{"formula": "CdZn3Sn2O8", "sg": "Imm2", "case": "neutral Cd-on-Sn antisite, 28-atom cell", "xc": "DFT-PBEsol", "remark": "doubtful: the moment doesn't fit the electron count, so bands are partly filled on this k-mesh", "total spin magnetic moment of the cell [Bohr magnetons]": 1.69, "largest local magnetic moment (spin contribution) [Bohr magnetons]": 0.284}
{"formula": "MgZnO2", "sg": "Pmn21", "case": "Fe substituting for Zn, under +1% of biaxial strain in the (001) plane ({100} on the underlying tetragonal axes), 1 in 8", "xc": "DFT-PBEsol", "total spin magnetic moment of the cell [Bohr magnetons]": 4.074, "largest local magnetic moment (spin contribution) [Bohr magnetons]": 3.526}